Relaxed structures from a DFT study of Be on Ga's site next to Te on As's site in GaAs (F-43m)

They can include metastable forms, forms that only their symmetry keeps from distorting, and reference structures, such as a clean host or a free molecule. Many lattices were held, and may come from another functional. Learned potentials proposed many of the starting structures, and made any amorphous part.

A supercell with the defect (31 As, 1 Be, 31 Ga and 1 Te atoms), relaxed in r2SCAN:
64
Lattice="0 0 -11.3358 11.3362 0 0 0 -11.3362 0" pbc="T T T"
As 1.45 -9.938 -9.932
As 7.069 -9.911 -9.935
As 4.252 -7.086 -9.918
As 9.909 -7.069 -9.936
As 7.085 -4.252 -9.919
As 1.417 -4.241 -9.907
As 4.24 -1.418 -9.907
As 9.938 -1.45 -9.933
Ga 0.103 -8.41 -8.594
Ga 8.411 -0.104 -8.593
Ga 5.651 -8.511 -8.494
Ga 2.846 -5.654 -8.502
Ga 8.51 -5.65 -8.494
Ga 0.029 -2.811 -8.455
Ga 5.654 -2.846 -8.502
Ga 2.81 -0.029 -8.455
As 4.247 -9.929 -7.075
As 1.45 -7.072 -7.066
As 7.069 -7.069 -7.095
As 4.243 -4.243 -7.074
As 9.929 -4.248 -7.075
As 7.071 -1.45 -7.066
Te 10.014 -10.013 -6.991
As 1.353 -1.353 -7.001
Ga 0.007 -5.658 -5.661
Ga 5.655 -5.655 -5.656
Ga 2.811 -2.81 -5.686
Ga 5.658 -0.006 -5.661
Ga 2.81 -8.549 -5.639
Ga 8.41 -8.409 -5.565
Ga 8.549 -2.811 -5.639
Be 0.127 -0.127 -5.542
As 1.353 -10.004 -4.315
As 4.24 -7.097 -4.251
As 7.097 -4.241 -4.251
As 10.003 -1.353 -4.316
As 7.072 -9.938 -4.218
As 9.938 -7.072 -4.218
As 1.423 -4.243 -4.245
As 4.243 -1.423 -4.245
Ga 2.811 -11.317 -2.857
Ga 0.029 -8.55 -2.857
Ga 11.317 -2.81 -2.857
Ga 8.549 -0.03 -2.858
Ga 5.654 -8.502 -2.822
Ga 2.833 -5.668 -2.835
Ga 8.502 -5.654 -2.822
Ga 5.668 -2.833 -2.836
As 4.244 -9.93 -1.425
As 9.929 -9.929 -1.421
As 1.417 -7.098 -1.428
As 7.086 -7.086 -1.416
As 4.252 -4.253 -1.416
As 9.929 -4.243 -1.425
As 1.423 -1.423 -1.425
As 7.097 -1.418 -1.428
Ga 2.846 -8.502 -0.014
Ga 8.51 -8.511 -0.018
Ga 0.012 -5.655 -0.013
Ga 5.669 -5.669 0
Ga 2.832 -2.833 0
Ga 8.502 -2.846 -0.014
Ga 0.007 -0.007 -0.01
Ga 5.655 -0.012 -0.013

A supercell with the defect (31 As, 1 Be, 31 Ga and 1 Te atoms), relaxed in HSE06:
64
Lattice="0 0 -11.3358 11.3362 0 0 0 -11.3362 0" pbc="T T T"
As 1.449 -9.939 -9.93
As 7.07 -9.91 -9.934
As 4.252 -7.086 -9.918
As 9.908 -7.07 -9.935
As 7.086 -4.252 -9.918
As 1.417 -4.24 -9.906
As 4.24 -1.417 -9.906
As 9.938 -1.449 -9.93
Ga 0.101 -8.412 -8.592
Ga 8.413 -0.102 -8.591
Ga 5.651 -8.511 -8.494
Ga 2.845 -5.656 -8.501
Ga 8.51 -5.651 -8.494
Ga 0.03 -2.81 -8.452
Ga 5.656 -2.845 -8.501
Ga 2.81 -0.031 -8.451
As 4.248 -9.929 -7.076
As 1.449 -7.074 -7.066
As 7.07 -7.07 -7.096
As 4.241 -4.241 -7.075
As 9.929 -4.248 -7.076
As 7.074 -1.449 -7.066
Te 10.016 -10.016 -6.988
As 1.345 -1.347 -6.995
Ga 0.006 -5.661 -5.662
Ga 5.656 -5.655 -5.658
Ga 2.808 -2.808 -5.685
Ga 5.661 -0.006 -5.662
Ga 2.81 -8.552 -5.638
Ga 8.412 -8.412 -5.567
Ga 8.553 -2.81 -5.638
Be 0.121 -0.121 -5.547
As 1.346 -10.009 -4.322
As 4.24 -7.098 -4.252
As 7.098 -4.24 -4.251
As 10.009 -1.346 -4.322
As 7.074 -9.939 -4.219
As 9.938 -7.074 -4.219
As 1.421 -4.244 -4.247
As 4.244 -1.422 -4.247
Ga 2.808 -11.319 -2.86
Ga 0.031 -8.553 -2.858
Ga 11.319 -2.808 -2.86
Ga 8.552 -0.031 -2.858
Ga 5.656 -8.503 -2.823
Ga 2.833 -5.669 -2.835
Ga 8.503 -5.656 -2.823
Ga 5.668 -2.833 -2.835
As 4.241 -9.929 -1.427
As 9.929 -9.929 -1.421
As 1.416 -7.098 -1.428
As 7.086 -7.086 -1.416
As 4.253 -4.253 -1.415
As 9.929 -4.241 -1.427
As 1.422 -1.422 -1.424
As 7.097 -1.417 -1.428
Ga 2.845 -8.503 -0.012
Ga 8.51 -8.511 -0.017
Ga 0.01 -5.656 -0.012
Ga 5.669 -5.669 0.001
Ga 2.833 -2.833 0
Ga 8.503 -2.845 -0.012
Ga 0.006 -0.006 -0.007
Ga 5.655 -0.011 -0.013

A supercell with the defect (31 As, 1 Be, 31 Ga and 1 Te atoms), relaxed in PBEsol:
64
Lattice="0 0 -11.3358 11.3362 0 0 0 -11.3362 0" pbc="T T T"
As 1.451 -9.939 -9.931
As 7.07 -9.907 -9.934
As 4.251 -7.085 -9.919
As 9.906 -7.07 -9.934
As 7.085 -4.251 -9.919
As 1.417 -4.24 -9.907
As 9.939 -1.451 -9.931
As 4.24 -1.417 -9.907
Ga 0.1 -8.415 -8.59
Ga 8.414 -0.1 -8.59
Ga 5.65 -8.509 -8.494
Ga 2.844 -5.656 -8.501
Ga 8.509 -5.65 -8.494
Ga 0.03 -2.811 -8.453
Ga 5.655 -2.845 -8.502
Ga 2.811 -0.031 -8.452
As 4.248 -9.93 -7.075
As 1.45 -7.075 -7.065
As 7.069 -7.07 -7.097
As 4.242 -4.242 -7.076
As 9.929 -4.249 -7.075
As 7.073 -1.451 -7.065
Te 10.025 -10.026 -6.979
As 1.344 -1.345 -6.998
Ga 0.007 -5.662 -5.661
Ga 5.657 -5.656 -5.657
Ga 2.808 -2.808 -5.69
Ga 5.662 -0.007 -5.661
Ga 2.812 -8.552 -5.637
Ga 8.414 -8.415 -5.569
Ga 8.551 -2.811 -5.638
Be 0.124 -0.123 -5.544
As 1.345 -10.007 -4.324
As 4.24 -7.097 -4.251
As 7.097 -4.24 -4.251
As 10.007 -1.345 -4.324
As 7.074 -9.94 -4.218
As 9.94 -7.075 -4.218
As 1.421 -4.241 -4.248
As 4.241 -1.421 -4.248
Ga 2.809 -11.315 -2.86
Ga 0.031 -8.552 -2.857
Ga 11.315 -2.809 -2.86
Ga 8.552 -0.031 -2.857
Ga 5.656 -8.503 -2.824
Ga 2.832 -5.667 -2.836
Ga 8.503 -5.657 -2.824
Ga 5.667 -2.832 -2.836
As 4.242 -9.929 -1.426
As 9.93 -9.93 -1.42
As 1.417 -7.097 -1.428
As 7.085 -7.085 -1.417
As 4.252 -4.252 -1.416
As 9.929 -4.243 -1.427
As 1.421 -1.421 -1.427
As 7.097 -1.417 -1.428
Ga 2.845 -8.502 -0.013
Ga 8.51 -8.509 -0.018
Ga 0.01 -5.657 -0.011
Ga 5.668 -5.668 0
Ga 2.832 -2.831 -0.001
Ga 8.503 -2.845 -0.013
Ga 0.007 -0.007 -0.007
Ga 5.657 -0.01 -0.011

A supercell with the defect (31 As, 1 Be, 31 Ga and 1 Te atoms), relaxed in RPBE:
64
Lattice="0 0 -11.3358 11.3362 0 0 0 -11.3362 0" pbc="T T T"
As 1.45 -9.942 -9.929
As 7.07 -9.905 -9.933
As 4.251 -7.085 -9.919
As 9.906 -7.071 -9.934
As 7.085 -4.251 -9.919
As 1.416 -4.239 -9.905
As 9.941 -1.451 -9.928
As 4.239 -1.416 -9.906
Ga 0.098 -8.417 -8.588
Ga 8.416 -0.098 -8.588
Ga 5.649 -8.509 -8.495
Ga 2.843 -5.657 -8.502
Ga 8.509 -5.649 -8.495
Ga 5.656 -2.843 -8.502
Ga 0.033 -2.808 -8.448
Ga 2.808 -0.033 -8.448
As 4.249 -9.93 -7.075
As 1.45 -7.076 -7.063
As 7.071 -7.071 -7.098
As 4.24 -4.24 -7.076
As 9.929 -4.249 -7.075
As 7.075 -1.451 -7.063
Te 10.031 -10.031 -6.973
As 1.337 -1.336 -6.986
Ga 0.007 -5.662 -5.662
Ga 5.656 -5.656 -5.659
Ga 2.806 -2.806 -5.689
Ga 5.662 -0.007 -5.661
Ga 2.808 -8.556 -5.635
Ga 8.416 -8.416 -5.57
Ga 8.556 -2.808 -5.635
Be 0.12 -0.119 -5.549
As 1.336 -10.018 -4.332
As 4.239 -7.099 -4.252
As 7.099 -4.239 -4.252
As 10.018 -1.337 -4.332
As 7.076 -9.942 -4.217
As 9.942 -7.076 -4.218
As 1.422 -4.242 -4.247
As 4.242 -1.422 -4.246
Ga 2.806 -11.315 -2.862
Ga 0.033 -8.556 -2.86
Ga 11.315 -2.806 -2.862
Ga 8.557 -0.033 -2.86
Ga 5.656 -8.502 -2.825
Ga 2.832 -5.668 -2.836
Ga 8.502 -5.657 -2.825
Ga 5.668 -2.832 -2.836
As 4.24 -9.929 -1.428
As 9.929 -9.93 -1.419
As 1.416 -7.099 -1.429
As 7.085 -7.085 -1.417
As 4.252 -4.252 -1.416
As 9.928 -4.241 -1.428
As 1.421 -1.422 -1.427
As 7.099 -1.416 -1.43
Ga 2.843 -8.502 -0.012
Ga 8.509 -8.509 -0.019
Ga 0.01 -5.656 -0.012
Ga 5.668 -5.668 0
Ga 2.832 -2.832 0
Ga 8.502 -2.843 -0.012
Ga 0.007 -0.007 -0.006
Ga 5.656 -0.01 -0.012
